At the HSE06 level, K6AsOBr (space group F-43m) shows a theoretical E_g of 0.42 eV.